Formula & Space group & Case & Functional & Remark & N(E) within ~0.4 eV of E$_F$ [states/eV per atom] \\
\hline
Al$_2$NbHf$_3$C$_2$ & P3m1 & - & r2SCAN+SOC & - & 0.311 \\
Ru$_5$Mo$_2$ & R-3m & - & r2SCAN & - & 1.090 \\
Pt$_3$ZnMgSi & R3m & - & rev-vdW-DF2 & - & 0.253 \\
Ti$_2$Te$_3$ & R-3 & substitutional arsenic impurity at the tellurium site, substituted fraction x = 1/18 & HSE06 & - & 0.452 \\
RuCu3Zn4 & P4/mmm & neutral Cu-on-Ru antisite, 32-atom cell & HSE06 & - & 0.267 \\
MgZrNi2 & P4/mmm & - & PBEsol & - & 0.741 \\
Ca$_6$O$_5$F & C2/m & - & HISS & - & 0.168 \\
Ag$_2$PO$_4$ & Fddd & - & r2SCAN & doubtful: it relaxed to a cell whose proportions differ from the given one's by over 8% & 0.412 \\
TaGe$_2$ & P3$_1$12 & - & AM05 & - & 0.317 \\
TaVCrC2 & R3m & N substituting for C (next to 3 Ta and 3 V), 1 in 14 & MS0 & - & 0.673 \\
Pd$_6$SrSb$_4$ & P-6m2 & - & PBEsol+SOC & - & 0.455 \\
Al$_5$Co$_2$Ti & I4/mmm & substitutional nickel impurity at the cobalt site, substituted fraction x = 1/8 & PBEsol & - & 0.485 \\